Simulation summary

transition-state theory on ωB97M-V//r²SCAN+rVV10 gives the reaction Ru(tmm)(CO)3 → Ru(tmm)(CO)2* + CO (Ru(tmm)(CO)3 = tricarbonyl(trimethylenemethane)ruthenium) at a full inhibitor layer of (dimethylamino)trimethylsilane (bound by SiMe3(NMe2) + H* → SiC3H9* + C2H7N; 3.1 per nm²), less one molecule per cell, on hydroxylated (1̄11) surface of monoclinic HfO₂ with terminal and bridging OH coverages of 2.3 and 2.3 nm⁻², respectively (1.31 nm² cell, gas at 10 Pa) (remark: not checked against measurements; the reference layer relaxed to a lower form; with estimated vibrations) a log10(net TOF / s⁻¹) at 150 °C, without competing reactions of -22.9, a log10(net TOF / s⁻¹) at 250 °C, without competing reactions of -18.7 and a log10(net TOF / s⁻¹) at 350 °C, without competing reactions of -15.8.